## Mg at the Σ5 (001) twist grain boundary in bcc Mo, 1.01 solute atoms per nm²
RPBE results
remark: the same calculation in r2SCAN missed its lab check
segregation energy from its most stable site in bulk Mo (negative if bound) (most stable site): -0.31 eV

## gas-phase electron-impact dissociative ionization VO(NH₂) + e⁻ → O⁺ + V(NH₂) + 2e⁻
PBE0-D3(BJ)//ωB97X-D3(BJ) results
remark: not checked against measurements
thermochemical threshold energy at 0 K: 19.80 eV

## first transition state in the aqueous cleavage of the Si-O bond of Si(OH)-O at a corner of the prism Si6O9, on the edge between its two triangles, whose other corners bear H (a cluster model of SiO2) by water, 3 further explicit waters, in pure water, associative path; at this point: Si-O forms
B3LYP-D4/C-PCM results
Si-O distance (bond to the leaving group): 1.639 Å
magnitude of the imaginary frequency: 112 cm-1
Si-O distance (forming bond): 2.454 Å
angle between the forming bond and the bond to the leaving group: 79 degrees

## gaseous InMe(OH)2⁺, doublet, cation of: dihydroxo(methyl)indium
ωB97X-D3(BJ) results
In-C distance: 2.085 Å
In-O distance (center to ligand): 2.048 Å
C-In-O angle: 147 degrees
O-In-O angle: 66 degrees

## formation of H* and I* from HI* on Si-terminated tetragonal MoSi₂(112) precovered with 14.5 × 10¹⁴ O atoms/cm², surface cell area 1.24 nm²
RPBE//rev-vdW-DF2 results
remark: the layer has a lower arrangement that the search missed; the surface itself rearranges; may include a further rebuilding of the surface; the clean surface's value is doubtful
energy of the transition state less that on the clean surface, both relative to the gas: -0.18 eV

## m-phase HfO₂ (P21/c), uncompensated V_O site fraction 1.56%, σ = 0, Hf₃₂O₆₃ supercell
LDA results
remark: not checked against measurements
calculated band gap (counting any defect levels): 1.47 eV

## aluminum nitride (AlN), carbon atom occupying an aluminum lattice site (C_Al), charge -1, Cs symmetry, atom: the defect's C, with 3 N and 2 Al as neighbours
RPBE at r²SCAN's lattice results
single-atom (Einstein) wavenumber (stiffest axis, with all other atoms held): 687 cm-1

## gas-phase ion-pair formation e⁻ + In(CH2Ph)Cl2 → In(CH2Ph)Cl⁺ + Cl⁻ + e⁻
ωB97M-V//ωB97X-D3(BJ) results
remark: not checked against measurements
thermochemical threshold energy at 0 K: 7.04 eV

## Al(Me-amd)Cl adsorbed on Al-terminated θ-CuAl2(001), Me-amd: N,N'-dimethylacetamidinate
RPBE//rev-vdW-DF2 results
remark: the same calculation in rev-vdW-DF2 missed its lab check
formation energy (against Al(s), CH4(g), NH3(g), HCl(g) and H2(g)): 3.02 eV

## Ge(GeH₃)₂(OH)-SiH₃(aq), initial state, bond at the dash not yet attacked
B3LYP-D4/C-PCM results
Ge-Si distance (bond to the leaving group): 2.396 Å

## BuNH2 adsorbed on W(110), with half a layer of O in threefold hollows (2×1), 0.88 intact molecules per nm²
r²SCAN+rVV10 results
deformation energy of the surface: 0.29 eV
deformation energy of the adsorbate: 0.06 eV
interaction energy of the deformed adsorbate and surface: -1.94 eV
nonlocal dispersion term of the adsorption energy: -0.52 eV

## one Rh atom on free-standing monolayer 1T-ZrS2 with two S vacancies, one in each face and as close as they can be, where it lands, in a periodic sheet of 46 atoms
HSE06+rVV10 on r²SCAN+rVV10 geometries results
remark: the spin state depends on the k-mesh
highest filled level relative to the vacuum (on the atom's side): -5.24 eV
lowest empty level relative to the vacuum (on the atom's side): -4.88 eV

## 2L InSe in the parallel AbbA BccB structure, compressive normal stress of 8 GPa across the layers, letters run bottom to top, capital letters denote anions
optB86b-vdW results
remark: not checked against measurements
valence band maximum relative to the vacuum above: -5.515 eV
conduction band minimum relative to the vacuum above: -4.767 eV

## reaction Ni(cyclo[CCHCHCHCH])(Cp)* → Ni(Cp)* + cyclo[CCHCHCHCH]* on Si-terminated NiSi2(111)
harmonic transition-state theory on optB88-vdW//rev-vdW-DF2 results
remark: the same calculation in rev-vdW-DF2 missed its lab check on barriers
log10 of the forward rate constant in s⁻¹ (200 °C): 9.5
log10 of the forward rate constant in s⁻¹ (300 °C): 10.0
log10 of the forward rate constant in s⁻¹ (400 °C): 10.3
log10 of the backward rate constant in s⁻¹ (300 °C, per site at unit coverages): 5.4

## the gas-phase dissociative ionization e⁻ + ReOCl3 → ReOCl2⁺ + Cl + 2 e⁻
ωB97M-V//ωB97X-D3(BJ) results
remark: not checked against measurements; a ground state's spin is unsure
thermochemical threshold energy at 0 K: 12.20 eV

## interfacial Si vacancy (V_Si) at SiO₂/Si(001), model 3, 4-fold Si-coordinated site in Si, 2.0 Å away from interface 2, E_F = E_V(Si), μ from elemental Si
HSE results
remark: one site in one model; a nearby site is lower; a lower state of another sort isn't counted; not checked against measurements
formation energy (charge +2): 4.05 eV

## substrate-free Hf₀.₅Zr₀.₅O₂ film with a thickness of 7 cation layers, cut parallel to the (010) plane of the polar Pca21 crystal, polar axis along c, alternating Hf and Zr planes, clean surfaces
LDA on r²SCAN+rVV10 geometries results
remark: not checked against measurements
surface energy (mean of both faces): 2.21 J/m²
energy relative to the bulk monoclinic (P21/c) phase: 565.9 meV per cation
energy of the crystal that it was cut from relative to the bulk monoclinic (P21/c) phase: 43.3 meV per cation
magnitude of the difference between its faces' vacuum levels: 0.09 eV

## the gas-phase reaction AlH2F → AlH + HF
r²SCAN+rVV10//PBE0-D3(BJ) results
remark: the same calculation in ωB97M-V missed its lab check
reaction enthalpy at 298 K: 326.1 kJ/mol

## clean Si(001)-(2×1) surface, band of the scissor of AsH2 bonded to Si (one mode per cell) at the reacting site after the step AsH3(g) → AsH2* + H* (at the two atoms of one dimer (bare Si and bare Si)), cell area 2.4 nm²
rev-vdW-DF2 results
remark: not checked against measurements; the product may have lower forms
infrared intensity (per cell, field normal to the surface): 0.2 km/mol

## a Si dangling bond (backed by two N and one O) with P in place of the Si near the interface of Si4O5N2 on Si(001), 4.1 Å into the amorphous Si4O5N2 from interface 1
HSE results
remark: one site in one model; shallow levels aren't counted; includes a wider rearrangement of the stack
stable charge across the gap of Si: 0.00 e

## amorphous SiO2 with 4.1 OH per nm², reaction O-[C3H9Si]* + Hf(OtBu)4 → O-Hf(OtBu)3* + [C3H9Si]OtBu (Hf(OtBu)4 = tetrakis(tert-butoxo)hafnium) at a full inhibitor layer of (dimethylamino)trimethylsilane (bound by SiMe3(NMe2) + H* → SiC3H9* + C2H7N; 2.8 per nm²), 1.45 nm² cell, gas at 10 Pa
transition-state theory on ωB97M-V//r²SCAN+rVV10 results
remark: not checked against measurements; one patch of a glass that a learned potential made; the slab has a lower form; with estimated vibrations
log10 of the net rate per site in s⁻¹, ignoring competing reactions (150 °C): -28.6
log10 of the net rate per site in s⁻¹, ignoring competing reactions (250 °C): -24.7
log10 of the net rate per site in s⁻¹, ignoring competing reactions (350 °C): -22.1

## clean TiN(100) surface, Cl atom (bonded to Si, and to Ti of the surface) of intact adsorbed SiMe3Cl, surface coverage 0.86 nm⁻²
PBEsol ΔSCF on r²SCAN+rVV10 geometries results
remark: its lab check passed, but had no case like this; at best metastable, as a reacted form is lower; the hole is probably overscreened in this small cell
core-level Cl 2p3/2 binding energy (from the Fermi level, calibrated to one measured line): 201.19 eV

## low-density non-crystalline InGaZnO₄ (mass density 5.53 g/cm³), O atom (bonded to 3 In and 1 Zn; 2.84 Å from the defect) at interstitial H (charge -1; as H on metal; nearest metals Zn at 1.7 Å, In at 1.9 Å, Zn at 2.9 Å, In at 2.9 Å and In at 3.4 Å)
HSE06 on r²SCAN geometries results
remark: such values missed their lab check; a learned potential made the glass; usually not the lowest form at this charge; the sign means little, as η is near 1
quadrupole coupling C_Q of ¹⁷O: 2.14 MHz

## SiHI₃(ads) on NiSi(111) with Ni/Si termination
rev-vdW-DF2 results
remark: this method missed its lab check
adsorption energy (negative if bound): -0.80 eV
formation energy (against HI(g), SiH4(g) and H2(g)): -2.82 eV